Crystal	Symmetry	System	Theory	Remark	Result
Pt3FeV2	Cmmm	-	PET-OMat-S (machine-learned potential)	not the ground state	bulk modulus 137 GPa
Ga5Cu2Ba	Immm	copper-site cobalt (Co_Cu), 1 in 8	GGA-PBEsol	-	substitution energy -0.33 eV
Cr3V2	I4/mmm	-	GGA-PBEsol	-	density of states within about 0.4 eV of the Fermi level 0.745 states/eV per atom
L12 Rh3V	-	vanadium-site copper (Cu_V), 1 in 8	HSE	-	substitution energy 2.06 eV
3R-NbS2	R3m	-	r2SCAN+rVV10	-	density of states within about 0.4 eV of the Fermi level 0.698 states/eV per atom
CuTi4Si4	C2/m	(0 1 0) slab, 5.4 Å film	DFT-LDA	doubtful: it includes the strain energy of another functional's geometry	surface energy 2.81 J/m2
Ni6Ti2Hf3Mg	Immm	-	MACE-MPA-0 (machine-learned potential)	-	transverse speed of sound in a polycrystal 2.028 km/s; elastic Debye temperature 274.7 K
SnZn2AuSr	I4mm	-	GGA-PBEsol	-	volume 22.1 Å³/atom
Mo4W2Nb	I4mm	(1 0 0) slab, 7.9 Å film	GGA-PBEsol	-	work function 4.10 eV
BeO	P42/mnm	Ru substituting for Be, 1 in 16	WC	-	calculated gap between filled and empty levels 0.466 eV
AlCu2Ta	P4mm	(1 1 0) slab, 8.0 Å film	HSE	-	calculated band gap 0.00 eV
Cu3K2Ge5O14	P-1	germanium-site lead (Pb_Ge) (site 3 of 3), 1 in 5	SevenNet-0 (machine-learned potential)	-	substitution energy 3.18 eV
TeSe5	C2	(1 0 0) slab, 21.1 Å film	rev-vdW-DF2	-	electron affinity 5.18 eV
Hf3S2SeTe3	Cm	2D sheet, 2 layers	r2SCAN+D3(BJ)-ATM	doubtful	work function 4.86 eV
SnCdAg2S2Se2	Fmm2	sulfur-site bromine (Br_S), 1 in 8	HSE	doubtful: it includes the strain energy of another functional's geometry	substitution energy 0.52 eV
scheelite-type LuVO4	I41/a	(101) surface, 4.5 Å film	HSE12s	doubtful: it includes the strain energy of another functional's geometry	surface energy 0.66 J/m2